r2SCAN+rVV10 gives triclinic C7H13Cl2N3OPt (P-1) a cohesive energy with spin-orbit coupling of 4.39 eV/atom.

r²SCAN predicts that cubic Y17Al12 (I-43m) has an absorption of a small sphere in water (400 to 700 nm) of 16 μm²/μm³ and an absorption of a small sphere in water (700 to 1350 nm) of 4.6 μm²/μm³.

r2SCAN+rVV10 predicts that K2Hg3Ge2Se8 (Aea2) has a mean electron mass of 0.31 m_e.

r²SCAN gives orthorhombic YPd2Zn10 (Fmmm) a resistivity times mean free path along worst axis of 12.2 ×10⁻¹⁶ Ω m².

r2SCAN+rVV10 predicts that UOIBr (Pc) has a mean Bader basin volume (U) of 18.3 Å³, a mean Bader basin volume (O) of 11.6 Å³, a mean Bader basin volume (I) of 39.7 Å³ and a mean Bader basin volume (Br) of 33.6 Å³.

r²SCAN predicts that rhombohedral EuAl2O(BO3)2 (R32) has an energy above hull of 27 meV/atom, a cohesive energy of 6.50 eV/atom and a density of 3.38 g/cm³.

r²SCAN gives monoclinic Na3Cd2RuO6 (C2/m) a Curie Weiss temperature of -196 K.

r²SCAN predicts that monoclinic Tl3Mn2CrSe6 (C2/m) has a nearest neighbours (Cr–Se) of 2.58 Å, a nearest neighbours (Mn–Se) of 2.61 Å and a nearest neighbours (Tl–Se) of 3.20 Å.

r²SCAN gives Pd12Sn3Te (P4/mmm) a field gradient Vzz (Te) of 14.1 ×10²¹ V/m² and a field gradient's asymmetry (Te) of 0.00.

r²SCAN predicts that Li3Rh2Al4 (P-3m1) has an absorption of a small sphere in water (400 to 700 nm) of 33 μm²/μm³ and an absorption of a small sphere in water (700 to 1350 nm) of 3.7 μm²/μm³.

r2SCAN+rVV10 gives triclinic C13H11NS2 (P-1) an electron density of states mass of 4.7 m_e, an effective density of conduction states at 300 K of 2.5e+20 per cm³, a distance to the next conduction band of 0.13 eV, a hole mass of 2.9 m_e, a hole density of states mass of 4.3 m_e and an effective density of valence states at 300 K of 2.2e+20 per cm³.

r2SCAN+rVV10 gives Cs3PCl7 (P4/mbm) a mean Bader charge (Cs) of 0.88 e, a mean Bader charge (P) of 1.48 e and a mean Bader charge (Cl) of -0.59 e.

r²SCAN gives rhombohedral Mg4CuAg2 (R-3m) (remark: metallic, and in good metals electrons carry most of the heat) an electronic thermal conductivity by Wiedemann Franz at 300 K of 110 W/(m K), a bulk over shear modulus of 2.14, a longitudinal sound speed of 4.48 km/s, a transverse sound speed of 2.41 km/s, a mean sound speed of 2.69 km/s, a Debye temperature of 300 K and a minimum lattice thermal conductivity of 0.73 W/(m K).

r2SCAN+U gives triclinic Fe2P2O7 (ferrous pyrophosphate) (P-1) a mean electron mass of 22.00 m_e.

r²SCAN gives ThNi2Si2 (I4/mmm) a mean Bader charge (Th) of 1.83 e, a mean Bader charge (Ni) of -0.57 e and a mean Bader charge (Si) of -0.34 e.

r²SCAN gives orthorhombic Y11Cu4In9 (Cmmm) a nearest neighbours (Y–Cu) of 2.85 Å, a nearest neighbours (Cu–In) of 2.99 Å and a nearest neighbours (Y–In) of 3.17 Å.